DFT results

| formula | symmetry | system | theory | remark | E_surf [J/m2] |
|---|---|---|---|---|---|
| Nb2Pt3 | Immm | (001) surface, 21.2 Å film | rev-vdW-DF2 | doubtful: it includes the strain energy of another functional's geometry | 2.77 |
| Ca2AsH | P4/nmm | (100) surface, 8.7 Å film | PBEsol+D4+SOC | - | 0.75 |